Simulation summary

According to rev-vdW-DF2, Ta(NH₃)Br₅* → TaBr₅* + NH₃* on TaN(101̄1) (ε phase, N-term.) (remark: this method missed its lab check; the path may rise further; only an estimate, as no saddle converged; a reactant or product has no intact minimum; further bonds break past the saddle) has a forward activation barrier from the adsorbed reactant of 0.26 eV.
According to RPBE//rev-vdW-DF2, Ru(CO)₅* → Ru(CO)₄* + CO* on Al-terminated RuAl(100) with 6.2 CH₃ nm⁻² preadsorbed (1.61 nm² cell) (remark: the reactant is unbound in this method, so this means little) has a forward activation barrier from the adsorbed reactant of 1.17 eV.
According to RPBE//rev-vdW-DF2, the reaction Al(N(CH3)2)I* → AlI* + N(CH3)2* on Al/Cu-terminated θ-CuAl2(101) has a forward activation barrier from the adsorbed reactant of 0.51 eV.
At the RPBE//rev-vdW-DF2 level, AlHCl₂(ads) → AlCl₂(ads) + H(ads) on Al-terminated D023-ZrAl₃(110) shows a forward activation barrier from the adsorbed reactant of 0.28 eV and an E_a,app (from the gas-phase reactant) of -1.22 eV.
At the RPBE//rev-vdW-DF2 level, the reaction Rh(MeCp)(chd)* → Rh(MeCp)* + chd* on Rh(211) precovered with 7.9 NH per nm² (1.78 nm² cell, chd: 1,3-cyclohexadiene) (remark: DFT didn't follow the whole path; the reactant is unbound in this method, so this means little) shows a forward activation barrier from the adsorbed reactant of 2.39 eV.
At the RPBE//rev-vdW-DF2 level, the splitting of surface-bound SiCl₂OCH₃ into surface-bound CH₃O and SiCl₂ on the Si-terminated (210) face of HfSi (b shortest, a longest) shows a forward activation barrier from the adsorbed reactant of 0.52 eV.
According to rev-vdW-DF2, adsorbed SiH₂Cl₂ → adsorbed SiHCl₂ + adsorbed H on Co/Si-terminated CoSi(100) bearing 0.6 iPr-dad ligands per nm² (1.56 nm² cell, iPr-dad: 1,4-diisopropyl-1,4-diazabutadiene) (remark: this method missed its lab check on clean surfaces' barriers; an adsorbed state may be short-lived) has a forward activation barrier from the adsorbed reactant of 0.30 eV.
According to RPBE//rev-vdW-DF2, the reaction Ni(CH2CHCH2)(Cp)* → Ni(cyclo[CCHCHCHCH])(CH2CHCH2)* + H* on Ni-terminated δ-Ni2Si(100) (axes b < a < c) precovered with 22.9 Ni per nm² (1.05 nm² cell) (remark: an adsorbate's ring lies on the surface, and has nearly left its metal; an adsorbed state may be short-lived; the program warned about an electronic state) has a forward activation barrier from the adsorbed reactant of 0.75 eV.
According to RPBE//rev-vdW-DF2, the Si₃H₈* → SiH₃SiHSiH₃* + H* step on CoSi₂(111) with Si termination and 3.4 EtCp per nm² preadsorbed (1.49 nm² cell) (remark: the layer has a lower arrangement that the search missed; the reactant is unbound in this method, so this means little) has a forward activation barrier from the adsorbed reactant of 3.12 eV.
According to RPBE//rev-vdW-DF2, Ir(CH₂CHCH₂)(CO)₃(a) → Ir(CH₂CCH₂)(CO)₃(a) + H(a) on the Ir(211) surface with a preadsorbed hydrogen density of 5.5 atoms/nm² (1.82 nm² cell) (remark: an adsorbed state may be short-lived; it may split as it lands) has a forward activation barrier from the adsorbed reactant of 0.69 eV.
At the r2SCAN+rVV10//rev-vdW-DF2 level, the dissociation of adsorbed C₂H₂ into adsorbed CHC and adsorbed H on the Si-terminated (021) surface of ZrSi₂ (c < a < b setting) (remark: the same calculation in rev-vdW-DF2 missed its lab check) shows a forward activation barrier from the adsorbed reactant of 1.01 eV and an E_a,app (from the gas-phase reactant) of -1.75 eV.
At the RPBE//rev-vdW-DF2 level, the decomposition of CH₂N* into CH₂* and N* over the Mo/Si-terminated (110) facet of MoSi₂ in its tetragonal phase shows a forward activation barrier from the adsorbed reactant of 1.42 eV.
At the rev-vdW-DF2 level, the reaction chd* → cyclo[CH2CHCHCHCHCH]* + H* on Ru(0001) precovered with 1.9 (Cp) per nm² (1.59 nm² cell, chd: 1,3-cyclohexadiene) (remark: this method missed its lab check on clean surfaces' barriers) shows a forward activation barrier from the adsorbed reactant of 0.10 eV.
At the RPBE//rev-vdW-DF2 level, SiH₄* dissociation to SiH₃* + H* on the Si-terminated (011) surface of MnP-type RhSi, axes ordered b < a < c, with a precoverage of 12.6 Si per nm² (1.58 nm² cell) (remark: the search may have missed a lower arrangement of the layer; the reactant is unbound in this method, so this means little) shows a forward activation barrier from the adsorbed reactant of 0.46 eV.
At the r2SCAN+rVV10//rev-vdW-DF2 level, Ta(CH₃)₃Cl₂* → Ta(CH₃)₂Cl₂* + CH₃* on H-precovered, Al-terminated Al₃Ta(110) (17.2 H/nm²) (1.4 nm² cell) (remark: the same calculation in rev-vdW-DF2 missed its lab check on clean surfaces' barriers; the surface itself rearranges; the layer rearranges into a higher form than its reference, and a lower one may exist; the search may have missed a lower arrangement of the layer; may include a further rebuilding of the surface; only an estimate, as no saddle converged; DFT didn't follow the whole path) shows a forward activation barrier from the adsorbed reactant of 1.14 eV.
According to RPBE//rev-vdW-DF2, SiH₃N(CH₃)₂* dissociation to SiH₂N(CH₃)₂* + H* on the Ru/Si termination of CsCl-type RuSi(110), Si-precovered at 14.4 nm⁻² (0.97 nm² cell) (remark: the surface itself rearranges; the reactant is unbound in this method, so this means little) has a forward activation barrier from the adsorbed reactant of 0.73 eV.
At the rev-vdW-DF2 level, the reaction Si2Cl6* → SiCl2SiCl3* + Cl* on Si-terminated Mo3Si(110) precovered with 5.2 I per nm² (1.35 nm² cell) (remark: this method missed its lab check on clean surfaces' barriers; a lower path may have been missed; only an estimate, as no saddle converged) shows a forward activation barrier from the adsorbed reactant of 0.98 eV and an E_a,app (from the gas-phase reactant) of 0.37 eV.
At the r2SCAN+rVV10//rev-vdW-DF2 level, the loss of one H atom from adsorbed CH₃CH₂I to the Mo(110) surface, leaving CH₃CHI* and H*, at an iodine precoverage of 5.3 atoms per nm² (1.12 nm² cell) (remark: the same calculation in rev-vdW-DF2 missed its lab check on clean surfaces' barriers; the barrier may be too high, as the path starts above the reactants' lowest state; the layer rearranges into a higher form than its reference, and a lower one may exist) shows a forward activation barrier from the adsorbed reactant of 1.24 eV and an E_a,app (from the gas-phase reactant) of 0.34 eV.
According to rev-vdW-DF2, the reaction Ni(Cp)* → Ni* + (Cp)* on Ni/Si-terminated NiSi(111) precovered with 10.4 O per nm² (1.16 nm² cell) (remark: this method missed its lab check on clean surfaces' barriers; the surface itself rearranges; the layer rearranges into a lower form than its reference; an adsorbed state may be short-lived; the layer has a lower arrangement that the search missed; the saddle has no imaginary mode on a rigid slab; counts from the reactant's rearranged layer; the top may be too high, as its layer is in a higher form than the reactant's; the search may have missed a lower arrangement of the layer; may include a further rebuilding of the surface) has a forward activation barrier from the adsorbed reactant of 0.22 eV.
According to r2SCAN+rVV10//rev-vdW-DF2, the reaction Si2H6* → SiH3SiH2* + H* on Si-terminated IrSi(011) (axes b < a < c) precovered with 4.4 PF3 per nm² (1.57 nm² cell) (remark: the same calculation in rev-vdW-DF2 missed its lab check on clean surfaces' barriers; the saddle has no imaginary mode on a rigid slab) has a forward activation barrier from the adsorbed reactant of 0.05 eV.
At the RPBE//rev-vdW-DF2 level, the reaction Ti(CH3)2Cp2* → Ti(CH3)2(Cp)* + (Cp)* on Si-terminated C54-TiSi2(111) precovered with 8.8 Cl per nm² (1.82 nm² cell) (remark: the surface itself rearranges; the layer rearranges into a lower form than its reference; the barrier may be far too high, as the path may not begin at the reactant's lowest pose; counts from the reactant's rearranged layer; the top may be too high, as its layer is in a higher form than the reactant's; may include a further rebuilding of the surface; a lower path may have been missed; only an estimate, as no saddle converged; the reactant is unbound in this method, so this means little) shows a forward activation barrier from the adsorbed reactant of 2.43 eV.
At the rev-vdW-DF2 level, the surface reaction Si₂H₆* → SiH₃SiH₂* + H* on silicon-terminated NiSi₂(111) precovered with 5.2 CH₂CHCH₂/nm² (1.15 nm² cell) (remark: this method missed its lab check on clean surfaces' barriers; the surface itself rearranges; the layer rearranges into a lower form than its reference; the layer has a lower arrangement that the search missed; counts from the reactant's rearranged layer; the search may have missed a lower arrangement of the layer) shows a forward activation barrier from the adsorbed reactant of 1.63 eV.
At the RPBE//rev-vdW-DF2 level, the reaction Al(C2H5)* → Al* + C2H5* on Al/Cu-terminated η2-CuAl(001) (axes b < c < a) shows a forward activation barrier from the adsorbed reactant of 0.64 eV.
At the optB88-vdW//rev-vdW-DF2 level, the reaction SiH2Cl2* → SiH2Cl* + Cl* on Si-terminated NbSi2(10-12) precovered with 3.9 N(CH3)2 per nm² (1.53 nm² cell) (remark: the same calculation in rev-vdW-DF2 missed its lab check on clean surfaces' barriers; an adsorbed state may be short-lived; it may split as it lands; the barrier may be far too high, as the path may not begin at the reactant's lowest pose; the layer rearranges into a higher form than its reference, and a lower one may exist; getting through the layer probably has a higher barrier; the saddle is mainly another motion than the bond's breaking; further bonds break past the saddle) shows a forward activation barrier from the adsorbed reactant of 0.68 eV.
According to r2SCAN+rVV10//rev-vdW-DF2, loss of one O atom from adsorbed HCHO to the surface, forming CH₂* and O*, on Al-terminated Ni₂Al₃(101̄1) (remark: the same calculation in rev-vdW-DF2 missed its lab check) has a forward activation barrier from the adsorbed reactant of 0.89 eV and an E_a,app (from the gas-phase reactant) of -1.89 eV.
According to rev-vdW-DF2, the reaction Al(dmap)* → Al* + dmap* on Al-terminated NiAl(100) (dmap: 1-dimethylamino-2-propoxide) (remark: this method missed its lab check; DFT didn't follow the whole path) has a forward activation barrier from the adsorbed reactant of 1.00 eV.
At the optB88-vdW//rev-vdW-DF2 level, the reaction SiOC(CH3)(CHC(CH3)(O))* → acac* + Si* on Sc/Si-terminated ScSi(010) (axes c < a < b) (acac: acetylacetonate) (remark: the same calculation in rev-vdW-DF2 missed its lab check) shows a forward activation barrier from the adsorbed reactant of 0.19 eV.
According to rev-vdW-DF2, I elimination from adsorbed cyclo[CH(SiI)CHCHCHCH] to adsorbed cyclo[CH(Si)CHCHCHCH] plus adsorbed I on the Si-terminated Mo₅Si₃(110) surface (remark: this method missed its lab check; a bond is so stretched that an adsorbate may be little more than its pieces; the barrier may be far too high, as the path may not begin at the reactant's lowest pose) has a forward activation barrier from the adsorbed reactant of 0.63 eV.